DFT results

Formula, System, Method, Remark, Result
(001)-oriented polar orthorhombic Hf0.5Zr0.5O2 (space group Pca2_1) between short-circuited (111)-oriented gold electrodes, "monodomain ordered-alloy ferroelectric 8 cation layers thick, fcc Au constrained to its in-plane lattice, abrupt interfaces, polarization with respect to Fm-3m fluorite", TASK on r2SCAN+rVV10 geometries, not checked against measurements; an electrode reconstructed, out-of-plane electric field in the film (negative when opposite to the polarization) 0.6 MV/cm
wurtzite Ga0.67Sc0.33N(0001) film sandwiched between two W(110) electrodes under short-circuit boundary conditions, "film 8 cation planes thick with zigzag-chain ordering of the minority cation, bcc W electrode strained to the film's in-plane lattice, monodomain", PBEsol on r2SCAN+rVV10 geometries, not checked against measurements; an interface reacted, out-of-plane electric field in the film (negative when opposite to the polarization) 3.4 MV/cm
shorted thin-film capacitor of wurtzite-structured Al0.67Sc0.33N(0001) with Ti-terminated TiN(111) as top and bottom electrodes, "8 cation planes thick, zigzag ordering of the rarer cation, rock-salt TiN electrode strained to the film, abrupt single-domain, Pt substituted for all metal of the first electrode plane at the top interface, P oriented away from the top interface", TASK on r2SCAN+rVV10 geometries, not checked against measurements; the electrode is strained by up to 5.6%; an electrode reconstructed, out-of-plane electric field in the film (negative when opposite to the polarization) -0.1 MV/cm
a shorted capacitor of tetragonal (P4mm) KNbO3 (001) between Pt(001) electrodes, "16 cation planes thick, ending in NbO2 below and KO above, fcc Pt strained to fit the film, abrupt single-domain model, polarized toward the top interface, reached by spontaneous reversal from the opposite polarity", r2SCAN+rVV10, "not checked against measurements; a band edge is near the Fermi level in r2SCAN+rVV10, so carriers may spill into the film", out-of-plane electric field in the film (negative when opposite to the polarization) 0.2 MV/cm
a shorted capacitor of polar (Pca21) Hf0.5Zr0.5O2 (001) between W(110) electrodes, "8 cation planes thick, ordered alloy, bcc W strained to fit the film, abrupt single-domain model, polarization counted from cubic fluorite, with Mo in place of the metal of the electrode's first plane at its top interface, polarized away from the top interface", LDA on r2SCAN+rVV10 geometries, not checked against measurements, out-of-plane electric field in the film (negative when opposite to the polarization) 2.1 MV/cm
wurtzite Al0.67Sc0.33N(0001) film sandwiched between two Pt(111) electrodes under short-circuit boundary conditions, "8 cation monolayers, zigzag cation ordering, fcc Pt electrodes strained to the film's in-plane lattice, abrupt single-domain, electrode metal of the first plane at the top interface swapped for Mo, P pointing from the bottom interface toward the top one", RPBE on r2SCAN+rVV10 geometries, not checked against measurements; an electrode reconstructed, out-of-plane electric field in the film (negative when opposite to the polarization) -1.6 MV/cm
a shorted capacitor of polar (Pca21) Hf0.5Zr0.5O2 (001) between RuAl(110) electrodes, "8 cation planes thick, ordered alloy, CsCl-type RuAl strained to fit the film, abrupt single-domain model, polarization counted from cubic fluorite, with 1/2 O removed and 1/2 N added for each outermost cation at its top interface, polarized toward the top interface", PBEsol on r2SCAN+rVV10 geometries, not checked against measurements, out-of-plane electric field in the film (negative when opposite to the polarization) 0.2 MV/cm
(001)-oriented polar orthorhombic Hf0.5Zr0.5O2 (space group Pca2_1) between short-circuited (110)-oriented molybdenum electrodes, "8 cation monolayers of ordered alloy, misfit taken up by straining the bcc Mo, abrupt interfaces, no domain walls, 1/2 ML of H added at the top interface (ML = one per outermost cation), downward polarization referred to cubic fluorite", r2SCAN+rVV10, not checked against measurements, out-of-plane electric field in the film (negative when opposite to the polarization) 0.0 MV/cm
shorted capacitor of polar (Pca21) Hf0.5Zr0.5O2 (001) on Ti-ended TiN(111) and under RuAl(110), "8 cation planes thick, ordered alloy, rock-salt TiN and CsCl-type RuAl strained to fit the film, abrupt single-domain model, polarization counted from cubic fluorite, polarized away from the top interface", r2SCAN+rVV10, not checked against measurements; the film became distorted at an interface, out-of-plane electric field in the film (negative when opposite to the polarization) -6.5 MV/cm
short-circuited TiN(111)/HfO2(001)/TiN(111) capacitor with a polar Pca2_1 film and Ti-terminated electrodes, "8 cation planes thick, rock-salt TiN strained to fit the film, abrupt single-domain model, polarization counted from cubic fluorite, with 1/2 F added for each outermost cation at its top interface, polarized away from the top interface", r2SCAN+rVV10, not checked against measurements, out-of-plane electric field in the film (negative when opposite to the polarization) -0.3 MV/cm
a shorted capacitor of tetragonal (P42/nmc) Hf0.5Zr0.5O2 (100) between Pt(110) electrodes, "8 cation planes thick, ordered alloy, clamped to the polar phase's lattice, pseudocubic indices, fourfold axis in the plane along the polar phase's long axis, fcc Pt strained to fit the film, abrupt single-domain model", RPBE on r2SCAN+rVV10 geometries, not checked against measurements; the electrode is strained by up to 5.7%; an electrode reconstructed, absolute value of the out-of-plane field Ez in the film 0.2 MV/cm
short-circuited Au(001)/KNbO3(001)/Au(001) capacitor with a tetragonal P4mm film, "16 cation layers, NbO2-terminated bottom and KO-terminated top, fcc Au strained to match the film, abrupt interfaces, single domain, polarization up after spontaneous reversal from down", TASK on r2SCAN+rVV10 geometries, "not checked against measurements; sensitive to the k-mesh; a band edge is near the Fermi level in r2SCAN+rVV10, so carriers may spill into the film", out-of-plane electric field in the film (negative when opposite to the polarization) 4.7 MV/cm
(001)-oriented polar orthorhombic HfO2 (space group Pca2_1) between short-circuited (0001)-oriented titanium electrodes, "8 cation layers thick, hcp Ti strained to match the film, abrupt interfaces, single domain, polarization relative to cubic fluorite", r2SCAN+rVV10, not checked against measurements, out-of-plane electric field in the film (negative when opposite to the polarization) -1.8 MV/cm
short-circuited TiN(111)/Hf0.5Zr0.5O2(001)/TiN(111) capacitor with a polar Pca2_1 film and N-terminated electrodes, "8 cation layers thick, ordered alloy, rock-salt TiN strained to match the film, abrupt interfaces, single domain, polarization referenced to cubic fluorite, 1/2 extra O per outermost cation at the top interface, polarization pointing away from that interface", RPBE on r2SCAN+rVV10 geometries, not checked against measurements; an electrode reconstructed, out-of-plane electric field in the film (negative when opposite to the polarization) 6.9 MV/cm
"(001)-oriented tetragonal P4mm PbTiO3 sandwiched between SrO-terminated SrRuO3(001) (bottom) and Pd(001) (top), with the electrodes shorted", "17 cation planes thick, ending in TiO2, cubic perovskite SrRuO3 and fcc Pd strained to fit the film, abrupt single-domain model, polarized toward the top interface", RPBE on r2SCAN+rVV10 geometries, "not checked against measurements; sensitive to spin; a band edge is near the Fermi level in r2SCAN+rVV10, so carriers may spill into the film", out-of-plane electric field in the film (negative when opposite to the polarization) -3.8 MV/cm
(111)-oriented polar orthorhombic Hf0.5Zr0.5O2 (space group Pca2_1) between short-circuited (0001)-oriented ruthenium electrodes, "6 cation planes thick, ordered alloy, hcp Ru strained to fit the film, abrupt single-domain model, polarization counted from cubic fluorite, with Zr in place of all the outermost cations at its top interface, polarized toward the top interface", RPBE on r2SCAN+rVV10 geometries, not checked against measurements, out-of-plane electric field in the film (negative when opposite to the polarization) 1.8 MV/cm
a shorted capacitor of wurtzite Al0.67Sc0.33N (0001) on Mo(110) and under Al(111), "8 cation planes thick, ordered alloy with zigzag chains of the rarer cation, bcc Mo and fcc Al strained to fit the film, abrupt single-domain model, polarized away from the top interface", PBEsol on r2SCAN+rVV10 geometries, not checked against measurements; an electrode reconstructed, out-of-plane electric field in the film (negative when opposite to the polarization) 2.4 MV/cm
CoAl(110)/FE-ZrO2(001) (Pca2_1)/CoAl(110) junction at zero bias (short circuit), "single-domain film of 8 cation layers, sharp interfaces, CoAl (CsCl structure) strained to the film lattice, P relative to cubic fluorite", RPBE on r2SCAN+rVV10 geometries, not checked against measurements; the electrode is strained by up to 6.5%; sensitive to spin, out-of-plane electric field in the film (negative when opposite to the polarization) 6.0 MV/cm
a shorted capacitor of tetragonal (P4mm) KNbO3 (001) between V(001) electrodes, "16 cation planes thick, ending in NbO2 below and KO above, bcc V strained to fit the film, abrupt single-domain model, polarized away from the top interface", PBEsol on r2SCAN+rVV10 geometries, "not checked against measurements; the electrode is strained by up to 5.8%; sensitive to the k-mesh; carriers spilled into the film in r2SCAN+rVV10, so barriers and fields reflect a pinned band edge, not the interface", out-of-plane electric field in the film (negative when opposite to the polarization) 0.5 MV/cm
wurtzite AlN(0001) sandwiched between short-circuited Ru(0001) electrodes, "8 cation planes thick, hcp Ru strained to fit the film, abrupt single-domain model, with 2/3 N added for each outermost cation at its top interface, polarized toward the top interface", RPBE on r2SCAN+rVV10 geometries, not checked against measurements, out-of-plane electric field in the film (negative when opposite to the polarization) -0.3 MV/cm
(001)-oriented polar orthorhombic Hf0.5Zr0.5O2 (space group Pca2_1) between short-circuited (0001)-oriented rhenium electrodes, "8-cation-layer ordered-alloy film, hcp Re coherently strained to it, single domain, atomically abrupt interfaces, cubic fluorite as the polarization reference", self-consistent HSE06 on r2SCAN+rVV10 geometries, not checked against measurements; the electrode is strained by up to 5.5%; a hybrid is unreliable in the metal, out-of-plane electric field in the film (negative when opposite to the polarization) 5.8 MV/cm
a shorted capacitor of wurtzite Al0.86B0.14N (0001) between N-ended TaN(111) electrodes, "8 cation planes thick, ordered alloy with zigzag chains of the rarer cation, rock-salt TaN strained to fit the film, single domain", r2SCAN+rVV10, not checked against measurements; an electrode reconstructed; an interface reacted, out-of-plane electric field in the film (negative when opposite to the polarization) 4.2 MV/cm
(111)-oriented polar orthorhombic ZrO2 (space group Pca2_1) between short-circuited (0001)-oriented ruthenium electrodes, "6 cation planes thick, hcp Ru strained to fit the film, abrupt single-domain model, polarization counted from cubic fluorite, with 1/2 F added for each outermost cation at its top interface, polarized away from the top interface", RPBE on r2SCAN+rVV10 geometries, not checked against measurements, out-of-plane electric field in the film (negative when opposite to the polarization) 1.4 MV/cm
a shorted capacitor of wurtzite Al0.67Sc0.33N (0001) between Mo(110) electrodes, "8 cation planes thick, ordered alloy with zigzag chains of the rarer cation, bcc Mo strained to fit the film, single domain, with Mg in place of all the outermost cations at its top interface, polarized away from the top interface", r2SCAN+rVV10, not checked against measurements, out-of-plane electric field in the film (negative when opposite to the polarization) -2.0 MV/cm
a shorted capacitor of wurtzite Zn0.67Mg0.33O (0001) between Al-ended RhAl(001) electrodes, "8 cation planes thick, ordered alloy with zigzag chains of the rarer cation, CsCl-type RhAl strained to fit the film, single domain", r2SCAN+rVV10, "not checked against measurements; the electrode is strained by up to 5.8%; an interface reacted; a band edge is near the Fermi level in r2SCAN+rVV10, so carriers may spill into the film", out-of-plane electric field in the film (negative when opposite to the polarization) 3.3 MV/cm
(001)-oriented polar orthorhombic HfO2 (space group Pca2_1) between short-circuited (111)-oriented platinum electrodes, "tFE = 8 cation layers, Pt (fcc) strained to the FE, abrupt interfaces, single domain, P referenced to Fm-3m fluorite", RPBE on r2SCAN+rVV10 geometries, not checked against measurements; the electrode is strained by up to 6.2%; an electrode reconstructed, out-of-plane electric field in the film (negative when opposite to the polarization) 3.1 MV/cm